Simulation summary

Formula  Symmetry  System  Method  Remark  Result
(11-20) MoTiC2 surface  P-6m2, hexagonal  3.6 Å slab  GGA-PBEsol  -  density of states within about 0.2 eV of the Fermi energy 0.649 states/eV per atom
Hf3Zr2C5  R-3m, rhombohedral  -  SevenNet-l3i5 (machine-learned potential)  -  formation energy per atom -0.94 eV atom⁻¹
(10-10) RuCu surface  R-3m, rhombohedral  4.5 Å slab  GGA-PBEsol  -  surface energy 2.46 J/m^2
La3ThZn2  Fmm2, orthorhombic  -  PET-MAD-S 1.6 (machine-learned potential)  doubtful: it relaxed to a cell whose proportions differ from the given one's by over 8%  bulk modulus K 33 GPa
InGaSSe  P3m1, trigonal  isolated sheet, thickness of 3 layers  LDA  doubtful  E_vac − E_VBM 5.68 eV
wurtzite indium mononitride  -  C incorporated on the N sublattice, (0001)-oriented, in-plane biaxial strain of -1.5%, 1 of 18 sites doped  GGA-PBEsol  -  lattice parameter along the a axis 3.478 angstrom; c lattice constant 5.821 angstrom; mean dopant-site bond length (CN = 4) 2.149 angstrom; volumetric strain based on volume per atom 0.468 %
bismuth oxytelluride (Bi2O2Te)  I4/mmm, tetragonal  (101) facet, 11.5 Å slab  GGA-PBE  -  mean NN distance 2.429 angstrom; slab thickness between the outermost nuclei 9.843 angstrom; minimum distance between any two atoms 2.196 angstrom
InGaSeTe  P3m1  sheet, 1 layer  PBE+D3  doubtful  EA 3.37 eV